First-principles data

Formula	Method	Remark	Electron injection barrier [eV]	Hole injection barrier [eV]
HfN(100) (Fm$\bar{3}$m) contact on YScO$_{3}$(001) (Pnma)	r2SCAN+rVV10 with HSE06 band edges	this method failed a lab check: a barrier's change between two metals on one substrate	2.01	4.29